Calculated properties

1. MnGeSbO₆ (space group Pmn2₁, #31): r²SCAN+U (remark: the magnetic order is undecided) magnetic moment 0.43 μB per atom
2. Sr4NiO5 (space group I-4): r²SCAN+U magnetic moment 0.00 μB per atom
3. Sc2Fe3Co (space group R-3m): DFT (r2SCAN) magnetic moment 1.13 μB per atom
4. FrAu (space group Pm-3m, #221): DFT (r2SCAN) magnetic moment 0.00 μB per atom
5. ZrNb₂O₇ (space group P2₁2₁2₁, #19): r²SCAN+rVV10 magnetic moment 0.00 μB per atom
6. Sr₁₃La₆O₁₉ (space group R-3, #148): DFT (r2SCAN) magnetic moment 0.00 μB per atom
7. CoRh₂Si₂ (space group P-3m1, #164): DFT (r2SCAN) magnetic moment 0.00 μB per atom
8. Tl₂YAuS₃ (space group C2/c, #15): r²SCAN+rVV10 magnetic moment 0.00 μB per atom
9. Cu₃GeSi₂O₉ (space group Pmma, #51): r²SCAN+U magnetic moment 0.00 μB per atom
10. Ta₂VBi (space group P4/mmm, #123): r²SCAN+rVV10 magnetic moment 0.00 μB per atom
11. CuAuCdO (space group Pbcm, #57): DFT (r2SCAN) magnetic moment 0.00 μB per atom
12. FeSc₂Te₄ (space group Pm, #6): r²SCAN+rVV10 magnetic moment 0.00 μB per atom